Simulation summary

## CrB4 (space group Immm), (110) surface, 9.7 Å film
LDA results
density of states within about 0.2 eV of the Fermi level: 0.328 states/eV per atom

## GaInSeTe (space group No. 156)
PBE+D3 results
remark: doubtful: the gap is so narrow that the bands may be inverted
mean electron mass: 0.06 m_e

## AgCu$_3$Ru$_4$ (space group No. 166)
PBEsol results
energy of formation: 0.39 eV/atom

## VTiO$_4$ (space group No. 7)
PBEsol results
energy of formation: -2.75 eV/atom

## Al$_2$GaIn$_5$Sb$_8$ (space group No. 44)
LDA results
density: 5.485 g/cm³
mean distance to the nearest neighbour: 2.696 Å
lattice constant a: 8.943 Å
lattice constant b: 8.944 Å
lattice constant c: 12.65 Å
mean distance from Ga to its 4 nearest neighbours: 2.656 Å

## Ba2Mg4PbSb3 (space group P-4m2)
PBEsol results
density of states within about 0.4 eV of the Fermi level: 0.375 states/eV per atom

## SnGe (space group Iba2)
r2SCAN results
density: 6.032 g/cm³
mean distance to the nearest neighbour: 2.578 Å
lattice constant a: 7.477 Å
lattice constant b: 7.508 Å
lattice constant c: 7.506 Å
mean distance from Sn to its 4 nearest neighbours: 2.731 Å

## FeCo (space group No. 164), under +1.5% of biaxial strain in the (0001) plane
PBEsol results
remark: not the ground state; doubtful: the run may have ended in a false, metastable or unconverged electronic or spin state
density of states within about 0.4 eV of the Fermi level: 1.413 states/eV per atom
spin polarisation near the Fermi level: 0.49 %
largest spin moment on one atom: 1.290 μB
measured: unstrained FeCo (Pm-3m): ordered moment 2.8 μB (for Fe, ordered alloy, approximate, neutron diffraction and magnetization)